Calculated properties

| Formula | Symmetry | Case | Functional | Remark | Formation energy [eV] |
|---|---|---|---|---|---|
| 4H-niobium(IV) selenide | - | neutral Se-site vacancy (V_Se) (site 1 of 4), supercell size: 36 atoms, chemical potential limit: Se-rich | PET-MAD-S 1.6 (machine-learned potential) | doubtful: it includes the strain energy of another functional's geometry | 2.72 |
| Cu2ZnCa3O6 | P2/m, #10 | neutral O-site vacancy (V_O) (site 4 of 4), 24-atom simulation cell, with respect to the elemental phases | DFT-PBE | - | 2.23 |
| Al2BiScO6 | R3, #146 | neutral Al-site vacancy (V_Al) (site 2 of 2), 40-atom simulation cell, with respect to the elemental phases | LAK | doubtful: it includes the strain energy of another functional's geometry | 10.26 |
| AlB2-type hafnium diboride | - | neutral Hf-site vacancy (V_Hf), supercell size: 24 atoms, chemical potential limit: Hf-rich | MS2 | doubtful: it includes the strain energy of another functional's geometry | 5.52 |
| ordered Ga1.5Al0.5O3 | R3, #146 | neutral Al-site vacancy (V_Al), 40-atom simulation cell, with respect to the elemental phases | DFT-PBEsol | - | 12.34 |
| Zn2HgMg2Te5 | Cm, #8 | neutral interstitial Mg (Mg_i), 30-atom simulation cell, with respect to the elemental phases | PET-OMat-S (machine-learned potential) | - | 0.52 |
| 2H-tungsten(IV) sulfide | - | neutral Cu interstitial (Cu_i), supercell size: 24 atoms, chemical potential limit: W-rich | vdW-DF-cx | doubtful: it includes the strain energy of another functional's geometry | 1.97 |
| Ru2NbTi | Fm-3m, #225 | neutral Nb-site vacancy (V_Nb), 32-atom simulation cell, with respect to the elemental phases | PET-OMAD-S (machine-learned potential) | - | 1.09 |